We ran DFT (PBEsol) on Fe_Co (next to 9 Co and 3 Ni) in Co3PdNi (space group No. 160) (4.76% Fe) (remark: doubtful: differences from other cells or methods may come from unequal k-meshes, smearings or other settings) and found that its total spin moment per cell is 42.97 μ_B.

We ran DFT-LDA on neutral Ca_i in Ca2H3Br (space group No. 164) (54-atom cell) (remark: doubtful: a missing or small moment may come from starting with too little spin, or none) and found that its total spin moment per cell is 0.000 μ_B and its highest spin moment of any atom is 0.000 μ_B.